Simulation summary

thermal ALD of Ru on Ru(0001) using Ru(p-cymene)(CHD) and N₂H₄, doses: 10 Pa for 2 s then 100 Pa for 10 s, with 5 s purges, chd: 1,3-cyclohexadiene, cymene: p-cymene
functional: a mean-field microkinetic model on r²SCAN+rVV10//rev-vdW-DF2 (worse than guessing on published processes)
remark: this model missed its lab check; the model has no sink for the precursor's carbon, so any that stays limits growth; no growth of Ru, with solid C favoured; that may be false, as this functional puts deposition too far uphill
net Ru deposition per ALD cycle at 100 °C: 0.00 atoms/nm²
net Ru deposition per ALD cycle at 200 °C: 0.00 atoms/nm²
net Ru deposition per ALD cycle at 300 °C: 0.00 atoms/nm²
net Ru deposition per ALD cycle at 400 °C: 0.00 atoms/nm²